First-principles data

Sn₂SeCl₂ in R-3m by r2SCAN+rVV10 → minimum Sn–Cl interatomic distance 2.85 angstrom, minimum Sn–Se interatomic distance 3.01 angstrom
MnNb₂Ta₅ in Pbam by r2SCAN meta-GGA → minimum Ta–Mn interatomic distance 2.80 angstrom, minimum Ta–Nb interatomic distance 2.82 angstrom